Calculations on monoclinic ordered Hf2Ge0.5Si0.5N4 [C2/m, #12] with GGA-PBEsol (remark: doubtful: the cell and its end members may not have kept one structure) yield a mixing enthalpy with respect to R-3m Ge5SiN8 and R-3m Hf5SiN8 of 80.28 meV/atom.